Computed values

compound, case, theory, remark, result
Ta adatom formation via Ta(CH3C(CH2)(CH3)N)* → Ta* + CH3C(CH2)(CH3)N* on the Al-terminated (110) face of Al3Ta, -, rev-vdW-DF2, this method puts whole depositions too far uphill, "reaction energy relative to isolated adsorbed species, without coadsorbate interactions 1.02 eV"
N(CH3)2 ligand loss from adsorbed Al(N(CH3)2)(acac) giving surface-bound Al(acac) and N(CH3)2 species on RhAl(110) (Al/Rh-terminated), acac: acetylacetonate, optB88-vdW//rev-vdW-DF2, this method puts whole depositions too far uphill, "reaction energy relative to isolated adsorbed species, without coadsorbate interactions 0.65 eV"
CHC* → C2* + H* on the Si-terminated (10-11) surface of hexagonal MoSi2, -, r²SCAN+rVV10//rev-vdW-DF2, not checked against measurements, "reaction energy relative to isolated adsorbed species, without coadsorbate interactions 1.03 eV"
BOH(ads) → OH(ads) + B(ads) on the Mo(110) surface, -, r²SCAN+rVV10//rev-vdW-DF2, not checked against measurements, "reaction energy relative to isolated adsorbed species, without coadsorbate interactions -0.14 eV"
the reaction N2H4* → NH2NH* + H* on Mo/N-terminated β-Mo2N(001), -, optB88-vdW//rev-vdW-DF2, not checked against measurements, "reaction energy relative to isolated adsorbed species, without coadsorbate interactions -0.63 eV"
a-Si3N4 with an areal density of 4.3 per nm² for NH2 and 4.3 per nm² for NH, "reaction MoO2Br2 → MoO2Br2* (in which the surface's Si-N bond parts) at a full inhibitor layer of acetylacetone (enol) (bound by Hacac + NH2* → C5H7O2* + NH3; 3.4 per nm²), less one molecule per cell,, A = 1.16 nm² per cell", HSE06-D3(BJ)//r²SCAN+rVV10, not checked against measurements; its edge-sharing tetrahedra may be unusually reactive; one patch of a glass that a learned potential made; the slab has a lower form, energy change of reaction from isolated reactants to adsorbed products -1.16 eV
splitting of Mo(PF3)6* into Mo(PF3)5* and PF3* on the Mo3Si(110) surface with silicon as the outermost layer, -, rev-vdW-DF2, this method puts whole depositions too far uphill; a ligand is bound by another atom than usual, "reaction energy relative to isolated adsorbed species, without coadsorbate interactions -1.04 eV"
"NiAl(110), terrace coverage 4.3 Cl/nm²", "etch step *NiCl + *Cl → NiCl2(g) (the Ni is an adatom, and takes Cl from the terrace), surface area of 0.92 nm² per cell", r²SCAN+rVV10, not checked against measurements; the product is barely a minimum, reaction energy excluding product desorption 0.03 eV
amorphous HfO2 with 6.7 OH per nm², "reaction [I]* + HfCp(NMe2)3 → NMe2* + [I]Hf(C5H5)(NMe2)2 (HfCp(NMe2)3 = (cyclopentadienyl)tris(dimethylamido)hafnium) at a full inhibitor layer of iodoethane (bound by EtI → C2H5* + I*; 1.7 per nm²), less one molecule per cell,, 1.19 nm² cell", ωB97M-V//r²SCAN+rVV10, not checked against measurements; one patch of a glass that a learned potential made; other bonds change too, reaction energy from the separated reactants to the separated products -0.60 eV
otherwise clean GaAs(001)-c(4×4)α, "reaction C2H5* → H* + C2H4(g) (β-hydride elimination; the group's β H atom goes to a surface Ga atom that is two bonds from its site) at the two atoms of one dimer (Ga-C2H5 and bare As), central dimer of the block, 1.28 nm² surface cell", r²SCAN+rVV10, not checked against measurements, energy of reaction to the separated products 1.84 eV; surface reaction energy excluding product desorption 1.21 eV; energy cost of desorbing the gaseous product from the surface 0.63 eV
Al(CH3CH(CH2)CH3)(CH2CHCH2)* → Al(CH2CHCH2)* + CH3CH(CH2)CH3* on IrAl(110) (mixed Al/Ir termination), -, optB88-vdW//rev-vdW-DF2, this method puts whole depositions too far uphill, "reaction energy relative to isolated adsorbed species, without coadsorbate interactions 0.42 eV"
formation of TiF3* and CH3CH(CH2)CH3* from Ti(CH3CH(CH2)CH3)F3* on the Al-terminated (110) facet of γ-phase TiAl, -, rev-vdW-DF2, this method puts whole depositions too far uphill, "reaction energy relative to isolated adsorbed species, without coadsorbate interactions 0.64 eV"